crystal & space group & case & theory & remark & result \\
\hline
Cs₄PbGe₃ & P4̄3n, no. 218 & - & r²SCAN & - & V/N 43 A^3/atom \\
KHf₂Zr₄As₃Te₆ & Amm2, no. 38 & - & r²SCAN & - & V/N 31 A^3/atom \\
Li₂MnF₄ & P4₁22, no. 91 & - & r2SCAN+U & the magnetic order is undecided & total magnetic moment per atom 0.7 Bohr magnetons per atom \\
CoIrSe₃ (012) & P2₁/c, no. 14 & non-spin-polarized & r2SCAN+rVV10 & - & E_vac − E_F 5.1 eV \\
Sc₄HfP₅ (101̄3) & P6₃/mmc, no. 194 & - & r²SCAN & - & surface energy σ 1.5 J m⁻² \\
Mg₄RhCu₆P₆ & Im3̄m, no. 229 & - & GGA-PBEsol & - & density 5.46 g/cm³; decomposition energy (negative if stable) 82 meV atom⁻¹; N(E_F) 0.30 per eV per atom \\
hexagonal NiS & - & start: r²SCAN & spin-polarised G₀W₀@r2SCAN & - & E(lowest empty d) − E_CBM (G0W0, r2SCAN starting point) 0.00 eV \\
Cd₂B₉N₉ & P2/m, no. 10 & wavelength: 633, thickness: 10 & r²SCAN & - & CIELAB a* -15; color coordinate b* 66; CIE 1976 a,b chroma 67; α_sol (flat surface) 44 %; visible light transmittance of a film 10 nm thick 80 %; hyperbolic bandwidth 1.84 eV \\